the aqueous cleavage of the Si-O bond of Si(OSiH3)(OH)F-OSiH3 (a cluster model of SiO2) by water (helped by H3PO4), 3 further explicit waters, etchant at 1 mol/L, associative path
functional: ωB97M-V/SMD//B3LYP-D4
remark: this method missed its lab check
electronic complexation energy (reactant complex minus separated reactants): -51.4 kJ/mol
electronic energy of the first saddle point (Si–O bond formation) measured from the separated reactants: -11.3 kJ/mol
first-intermediate (adduct) electronic energy relative to the free reactants: -33.8 kJ/mol
relative electronic energy of TS2 (H transfer, separated reactants as zero): -9.7 kJ/mol
electronic energy of the second reaction intermediate (adduct) measured from the reactants at infinite separation: -20.1 kJ/mol
electronic energy ΔE of the third TS (transfer of H) measured from the isolated reactants: -11.5 kJ/mol

aqueous-phase reaction of HF plus H3PO4 with the low-k SiCOH model cluster Si(OSiH3)2(CH3)–OSiH3 that breaks the Si–O bond, extra explicit H2O: 3, etchant: 1 mol/L, preassociated, mechanism: associative
functional: ωB97M-V/SMD//B3LYP-D4
remark: this method missed its lab check
electronic complexation energy (reactant complex minus separated reactants): -37.0 kJ/mol
electronic energy of the first transition state (Si–F bond formation with hydrogen transfer) with respect to the isolated reactants: 3.7 kJ/mol
first-intermediate (adduct) electronic energy relative to the free reactants: -5.3 kJ/mol
TS2 electronic energy (2 × H transfer, vs. free reactants): -0.9 kJ/mol
electronic energy of the second reaction intermediate (adduct) measured from the reactants at infinite separation: -22.4 kJ/mol
electronic energy change from the separated reactants to transition state 3 (Si-O bond dissociation): -22.1 kJ/mol

oxidation of the Si–H bond in SiH2F-H by H2O2 in aqueous solution, reactants plus 3 explicit H2O, etchant conc. 1 M, multistep oxidative route
functional: ωB97M-V/SMD//B3LYP-D4
remark: this method missed its lab check
electronic complexation energy (reactant complex minus separated reactants): -23.2 kJ/mol
first-intermediate (adduct) electronic energy relative to the free reactants: -28.2 kJ/mol
TS2 electronic energy (2 × H transfer, vs. free reactants): 3.1 kJ/mol
electronic energy of the second reaction intermediate (adduct) measured from the reactants at infinite separation: -4.0 kJ/mol
electronic energy of the third transition state relative to the separated reactants (Si-O forms, H-O forms, Si-H breaks and O-O breaks): 55.6 kJ/mol
relative electronic energy of the product complex (separated reactants set to zero): -479.3 kJ/mol

the aqueous cleavage of the Sn-O bond of Sn(OH)3-OSn(OH)3 (a cluster model of SnO2) by F⁻, 2 further explicit waters, etchant at 1 mol/L, a path on which the metal first binds the new group
functional: ωB97M-V/SMD//B3LYP-D4
remark: this method missed its lab check; includes the metal's uptake of water; the metal may hold too few waters; forms with a further bridge, which can be much lower, were left out
electronic complexation energy (reactant complex minus separated reactants): -135.8 kJ/mol
electronic energy of the first transition state (Sn–F bond formation with hydrogen transfer) with respect to the isolated reactants: -122.3 kJ/mol
INT electronic energy vs. separated reactants (non-water ligand added to metal, target bond unbroken): -189.2 kJ/mol
relative electronic energy of TS2 (Sn-O scission, separated reactants as zero): -143.7 kJ/mol
relative electronic energy of the product complex (separated reactants set to zero): -153.9 kJ/mol

HF2⁻-induced splitting of the Si–N bond of the water-solvated silicon nitride cluster Si(NH2)F2-N(SiH3)2, microsolvated by 3 extra waters, 1 mol/L etchant, associative route
functional: ωB97M-V/SMD//B3LYP-D4
remark: this method missed its lab check
electronic complexation energy (reactant complex minus separated reactants): -28.5 kJ/mol
electronic energy of the first saddle point (Si–F bond formation) measured from the separated reactants: -29.4 kJ/mol
first-intermediate (adduct) electronic energy relative to the free reactants: -79.6 kJ/mol
TS2 electronic energy (2 × H transfer, vs. free reactants): -64.2 kJ/mol
electronic energy of the second reaction intermediate (adduct) measured from the reactants at infinite separation: -107.8 kJ/mol
electronic energy of transition state 3, where the silicon–oxygen bond forms, relative to infinitely separated reactants: -84.1 kJ/mol

aqueous Si–Ge cleavage reaction between OH⁻ and Si(OSiH3)3-GeH3 (a molecular model of SiGe with a native oxide overlayer), microsolvated by 3 extra waters, 1 mol/L etchant, associative route
functional: ωB97M-V/SMD//B3LYP-D4
remark: this method missed its lab check
electronic complexation energy (reactant complex minus separated reactants): -30.2 kJ/mol
electronic energy of the first saddle point (Si–O bond formation) measured from the separated reactants: -35.1 kJ/mol
first-intermediate (adduct) electronic energy relative to the free reactants: -88.3 kJ/mol
relative electronic energy of TS2 (Si-Ge scission, separated reactants as zero): -73.9 kJ/mol
ΔE_elec of INT2 (bond broken, new group on the center) vs. separated reactants: -115.3 kJ/mol
electronic energy ΔE of the third TS (transfer of H) measured from the isolated reactants: -87.9 kJ/mol

HF2⁻-mediated Al–N bond breaking with NH4⁺ participation in the AlN model compound Al(OH)2(H2O)-NHAl(OH)2(H2O) in water, reactants plus 3 explicit H2O, preformed etchant complex conc. 1 M, incoming group attaches to the metal first
functional: ωB97M-V/SMD//B3LYP-D4
remark: this method missed its lab check; includes the metal's uptake of water; the metal may hold too few waters; forms with a further bridge, which can be much lower, were left out
electronic complexation energy (reactant complex minus separated reactants): -90.3 kJ/mol
electronic energy of the first transition state (Al–F bond formation with hydrogen transfer) with respect to the isolated reactants: -63.9 kJ/mol
electronic energy ΔE of intermediate 1 (bond unbroken, new ligand other than H₂O on the metal centre) with respect to the free reactants: -130.4 kJ/mol
relative electronic energy of TS2 (Al–F bond forming, separated reactants = 0): -101.3 kJ/mol
Eel(INT2) − Eel(separated reactants) with the bond intact and a new non-H2O ligand on the metal: -161.5 kJ/mol
electronic energy change from the separated reactants to transition state 3 (Al-N bond dissociation): -109.0 kJ/mol

the aqueous oxidation of the Si-Si bond of Si(OSiH3)2(SiH3)-SiH3 (a cluster model of silicon under its native oxide) by H2O2, 3 further explicit waters, etchant at 1 mol/L, multistep oxidation
functional: ωB97M-V/SMD//B3LYP-D4
remark: this method missed its lab check
electronic complexation energy (reactant complex minus separated reactants): -28.8 kJ/mol
electronic energy of the first transition state (Si–O bond formation with hydrogen transfer) with respect to the isolated reactants: 6.1 kJ/mol
electronic energy of INT (adduct) relative to infinitely separated reactants: 4.3 kJ/mol
electronic energy of the second transition state relative to the separated reactants (Si-O forms, Si-Si breaks, O-O breaks and H transfer): 38.4 kJ/mol
relative electronic energy of the product complex (separated reactants set to zero): -585.4 kJ/mol

aqueous cleavage of the Si-O bond of Si(CH2SiH3)(OH)2-OSiH3 (a cluster model of a low-k film or a silane's monolayer) by OH⁻, microsolvated by 3 extra waters, 1 mol/L etchant, associative route
functional: ωB97M-V/SMD//B3LYP-D4
remark: this method missed its lab check
electronic complexation energy (reactant complex minus separated reactants): -85.5 kJ/mol
electronic energy of the first saddle point (Si–O bond formation) measured from the separated reactants: -33.2 kJ/mol
electronic energy of INT (adduct) relative to infinitely separated reactants: -65.2 kJ/mol
relative electronic energy of TS2 (Si-O scission, separated reactants as zero): -48.7 kJ/mol
relative electronic energy of the product complex (separated reactants set to zero): -87.0 kJ/mol

OH⁻-induced splitting of the Si–N bond of the water-solvated silicon nitride cluster SiF3-NHSiH3, microsolvated by 3 extra waters, 1 mol/L etchant, associative route
functional: ωB97M-V/SMD//B3LYP-D4
remark: this method missed its lab check
electronic complexation energy (reactant complex minus separated reactants): -59.8 kJ/mol
electronic energy of the first transition state (Si–O bond formation with hydrogen transfer) with respect to the isolated reactants: -30.3 kJ/mol
first-intermediate (adduct) electronic energy relative to the free reactants: -158.5 kJ/mol
relative electronic energy of TS2 (H transfer, separated reactants as zero): -79.5 kJ/mol
electronic energy of the second reaction intermediate (adduct) measured from the reactants at infinite separation: -94.5 kJ/mol
electronic energy ΔE of the third TS (transfer of H) measured from the isolated reactants: -91.5 kJ/mol

the aqueous cleavage of the Ge-O bond of Ge(OH)3-OGe(OH)3 (a cluster model of GeO2) by water (helped by NH3), 3 further explicit waters, etchant at 1 mol/L, associative path
functional: ωB97M-V/SMD//B3LYP-D4
remark: this method missed its lab check
electronic complexation energy (reactant complex minus separated reactants): -78.4 kJ/mol
electronic energy of the first transition state (Ge–O bond formation with hydrogen transfer) with respect to the isolated reactants: -61.1 kJ/mol
electronic energy of INT (adduct) relative to infinitely separated reactants: -92.1 kJ/mol
relative electronic energy of TS2 (Ge-O scission, separated reactants as zero): -55.5 kJ/mol
relative electronic energy of the product complex (separated reactants set to zero): -65.0 kJ/mol

aqueous-phase Si-O bond-breaking reaction between the H2PO4⁻ anion and Si(OH)3-OH, microsolvated by 3 extra waters, 1 mol/L etchant, associative route
functional: ωB97M-V/SMD//B3LYP-D4
remark: this method missed its lab check
electronic complexation energy (reactant complex minus separated reactants): -55.4 kJ/mol
electronic energy of the first transition state (Si–O bond formation with hydrogen transfer) with respect to the isolated reactants: 4.4 kJ/mol
electronic energy of INT (adduct) relative to infinitely separated reactants: -20.8 kJ/mol
relative electronic energy of TS2 (Si-O scission, separated reactants as zero): -14.2 kJ/mol
relative electronic energy of the product complex (separated reactants set to zero): -62.4 kJ/mol

Sc–O bond cleavage in Sc(OH)2(H2O)-OSc(OH)2(H2O) (a cluster model of Sc2O3) by HCl in aqueous solution, reactants plus 3 explicit H2O, preformed etchant complex conc. 1 M, incoming group attaches to the metal first
functional: ωB97M-V/SMD//B3LYP-D4
remark: this method missed its lab check; includes the metal's uptake of water; the metal may hold too few waters; forms with a further bridge, which can be much lower, were left out
electronic complexation energy (reactant complex minus separated reactants): -191.5 kJ/mol
electronic energy of the first saddle point (Sc–Cl bond formation) measured from the separated reactants: -163.6 kJ/mol
INT electronic energy vs. separated reactants (non-water ligand added to metal, target bond unbroken): -199.6 kJ/mol
relative electronic energy of TS2 (Sc-O scission, separated reactants as zero): -131.7 kJ/mol
relative electronic energy of the product complex (separated reactants set to zero): -160.1 kJ/mol

F⁻-induced Si–O bond scission in the SiO2 model cluster Si(OH)3-OSi(OH)3 in water, microsolvated by 3 extra waters, 1 mol/L etchant, associative route
functional: ωB97M-V/SMD//B3LYP-D4
remark: this method missed its lab check
electronic complexation energy (reactant complex minus separated reactants): -86.6 kJ/mol
electronic energy of the first saddle point (Si–F bond formation) measured from the separated reactants: -66.1 kJ/mol
electronic energy of INT (adduct) relative to infinitely separated reactants: -80.8 kJ/mol
relative electronic energy of TS2 (Si-O scission, separated reactants as zero): -39.5 kJ/mol
relative electronic energy of the product complex (separated reactants set to zero): -64.3 kJ/mol

aqueous cleavage of the Hf-O bond of Hf(OH)3-OAl(OH)2(H2O) (a cluster model of doped or mixed HfO2) by HCl, reactants plus 3 explicit H2O, preformed etchant complex conc. 1 M, incoming group attaches to the metal first
functional: ωB97M-V/SMD//B3LYP-D4
remark: this method missed its lab check; includes the metal's uptake of water; the metal may hold too few waters; forms with a further bridge, which can be much lower, were left out
electronic complexation energy (reactant complex minus separated reactants): -174.9 kJ/mol
electronic energy of the first saddle point (Hf–Cl bond formation) measured from the separated reactants: -146.3 kJ/mol
INT electronic energy vs. separated reactants (non-water ligand added to metal, target bond unbroken): -177.0 kJ/mol
relative electronic energy of TS2 (Hf-O scission, separated reactants as zero): -137.4 kJ/mol
relative electronic energy of the product complex (separated reactants set to zero): -165.3 kJ/mol

aqueous cleavage of the Si-Si bond of SiH3-SiH3 (a cluster model of silicon) by F⁻ with NH4⁺, extra explicit H2O: 3, etchant: 1 mol/L, preassociated, mechanism: associative
functional: ωB97M-V/SMD//B3LYP-D4
remark: this method missed its lab check
electronic complexation energy (reactant complex minus separated reactants): -19.3 kJ/mol
electronic energy of the first saddle point (Si–F bond formation) measured from the separated reactants: 7.9 kJ/mol
first-intermediate (adduct) electronic energy relative to the free reactants: -1.3 kJ/mol
ΔE_elec of INT2 (bond broken, new group on the center) vs. separated reactants: 34.9 kJ/mol
electronic energy of the third intermediate relative to the separated reactants (with the bond broken and a new group on the center): 33.5 kJ/mol
ΔE_elec(separated reactants → TS4, H transfer): 45.1 kJ/mol

the aqueous oxidation of the Ge-Ge bond of Ge(GeH3)(OH)2-GeH3 (a cluster model of germanium) by peracetic acid with HF, 3 further explicit waters, etchant at 1 mol/L, its parts already together, multistep oxidation
functional: ωB97M-V/SMD//B3LYP-D4
remark: this method missed its lab check
electronic complexation energy (reactant complex minus separated reactants): -55.3 kJ/mol
electronic energy of INT (adduct) relative to infinitely separated reactants: -40.5 kJ/mol
relative electronic energy of the product complex (separated reactants set to zero): -436.7 kJ/mol

the aqueous cleavage of the Si-O bond of SiF2-O in the ring SiF2O(SiH2O)4 (a cluster model of SiO2) by F⁻, 3 further explicit waters, etchant at 1 mol/L, associative path
functional: ωB97M-V/SMD//B3LYP-D4
remark: this method missed its lab check
electronic complexation energy (reactant complex minus separated reactants): -45.8 kJ/mol
electronic energy of the first saddle point (Si–F bond formation) measured from the separated reactants: -49.2 kJ/mol
first-intermediate (adduct) electronic energy relative to the free reactants: -96.8 kJ/mol
relative electronic energy of TS2 (Si–O bond forming, separated reactants = 0): -77.1 kJ/mol
electronic energy of the second reaction intermediate (adduct) measured from the reactants at infinite separation: -96.5 kJ/mol
relative electronic energy of TS3 (transfer of 3 H, separated reactants = 0): -50.7 kJ/mol

Si–Si bond scission by HF2⁻ in water for the silicon model cluster Si(OH)3–SiH3, microsolvated by 6 extra waters, 1 mol/L etchant, associative route
functional: ωB97M-V/SMD//B3LYP-D4
remark: this method missed its lab check
electronic complexation energy (reactant complex minus separated reactants): -40.3 kJ/mol
electronic energy of the first saddle point (Si–F bond formation) measured from the separated reactants: -4.5 kJ/mol
electronic energy of INT (adduct) relative to infinitely separated reactants: -32.8 kJ/mol
electronic energy of the second transition state relative to the separated reactants (Si-Si breaks and 2 H transfers): 7.3 kJ/mol
relative electronic energy of the product complex (separated reactants set to zero): -159.4 kJ/mol

the aqueous cleavage of the Si-O bond of Si(CH3)(OH)2-OSi(OH)3 (a cluster model of a low-k organosilicate) by H3PO4, 3 further explicit waters, etchant at 1 mol/L, associative path
functional: ωB97M-V/SMD//B3LYP-D4
remark: this method missed its lab check
electronic complexation energy (reactant complex minus separated reactants): -65.7 kJ/mol
electronic energy of the first saddle point (Si–O bond formation) measured from the separated reactants: 1.1 kJ/mol
electronic energy of INT (adduct) relative to infinitely separated reactants: -1.8 kJ/mol
electronic energy of the second transition state (Si–O bond breaking with hydrogen transfer) with respect to the isolated reactants: 13.7 kJ/mol
relative electronic energy of the product complex (separated reactants set to zero): -58.3 kJ/mol

oxidative attack by peroxyacetic acid on the Si–H bond of SiF3-H in aqueous medium, reactants plus 3 explicit H2O, etchant conc. 1 M, multistep oxidative route
functional: ωB97M-V/SMD//B3LYP-D4
remark: this method missed its lab check
electronic complexation energy (reactant complex minus separated reactants): -19.6 kJ/mol
electronic energy of the first transition state (Si–O bond formation with hydrogen transfer) with respect to the isolated reactants: -19.9 kJ/mol
electronic energy of INT (adduct) relative to infinitely separated reactants: -35.1 kJ/mol
relative electronic energy of the product complex (separated reactants set to zero): -507.8 kJ/mol

aqueous cleavage of the Ga-O bond of Ga(OH)2(H2O)-OZn(OH)(H2O)2 (a cluster model of an oxide of In, Ga, Zn or Sn, such as IGZO or ITO) by HF with H3O⁺, reactants plus 3 explicit H2O, preformed etchant complex conc. 1 M, incoming group attaches to the metal first
functional: ωB97M-V/SMD//B3LYP-D4
remark: this method missed its lab check; includes the metal's uptake of water; the metal may hold too few waters; forms with a further bridge, which can be much lower, were left out
electronic complexation energy (reactant complex minus separated reactants): -159.8 kJ/mol
electronic energy of the first saddle point (Ga–F bond formation) measured from the separated reactants: -132.4 kJ/mol
INT electronic energy vs. separated reactants (non-water ligand added to metal, target bond unbroken): -185.9 kJ/mol
electronic energy of the second transition state (Ga–O bond breaking with hydrogen transfer) with respect to the isolated reactants: -114.1 kJ/mol
relative electronic energy of the product complex (separated reactants set to zero): -169.3 kJ/mol